{"formula": "Fe3Si4B", "sg": "I4/mcm", "xc": "DFT-r2SCAN", "ρλ [10⁻¹⁶ Ω m²]": 29.6, "resistivity–mean free path product along the most favorable axis [10⁻¹⁶ Ω m²]": 23.7, "resistivity × electron MFP, worst axis [10⁻¹⁶ Ω m²]": 59.6, "current spin polarization P (majority minus minority) [%]": -67}